[DFT-PBEsol] cubic HgF2 (mercuric fluoride) (space group Fm-3m), lattice fixed to that of CdF2: Hill-averaged Poisson ratio = 0.404, aggregate compressional wave velocity V_P = 4.410 km/s, polycrystalline transverse sound velocity = 1.771 km/s, θ_D from elastic constants = 252.8 K
[DFT-PBE] cubic In2O (indium suboxide) (space group Pn-3m): volume = 22.7 Å3/atom
[GW (G0W0@LDA)] Mg2AsCl (space group P3m1), -2.4% biaxial strain in the (0001) plane: theoretical band gap = 1.74 eV
[DFT-r2SCAN] Cr2Te2P, sheet (remark: not the ground state): formation enthalpy = -0.36 eV/atom
[SevenNet-0 (machine-learned potential)] orthorhombic Cu5AgNiPt (space group Pmm2), under uniaxial strain of +0.75% in the [001] direction: E_strain = 0.190 meV/atom, uniaxial normal stress (compression negative) = 0.640 GPa
[SevenNet-0 (machine-learned potential)] cubic GaMg3N (space group Pm-3m): bulk modulus K = 56 GPa
[DFT-PBE] orthorhombic ordered W0.75Mo0.25O3 (space group Pmm2), under biaxial strain of -2.4% in the (001) plane, other dimensions fixed: avg. NN distance r_NN = 1.810 Å, minimum first-shell coordination distance d_min of W = 1.756 Å, longest W–X distance (X = first-shell neighbor) = 1.880 Å
[PBE+U] orthorhombic MnNaSiO4 (space group Pnma): formation enthalpy = -2.56 eV/atom
[DFT-PBE] GaBAsSb (space group P3m1): density of states within about 0.4 eV of the Fermi energy = 0.104 states/eV per atom, polycrystalline shear modulus in the Voigt-Reuss-Hill approximation = 43.24 GPa, aggregate Young's modulus Y (VRH) = 107.3 GPa, elastic tensor component C11 = 121.7 GPa, elastic tensor component C12 = 38.75 GPa, elastic tensor component C13 = 33.64 GPa
[DFT-PBEsol] layered perovskite Ti3La2Na2O10, at 2 gigapascals: electron effective mass m* = 0.58 m_e
[Stillinger-Weber (force field)] trigonal ordered Hg0.5Zn0.5S (space group P3m1), -3% equibiaxial strain in (0001): volume = 21.6 Å3/atom
[DFT-PBE] CuVO2S (space group P4/mmm): density of states within about 0.2 eV of the Fermi energy = 0.277 states/eV per atom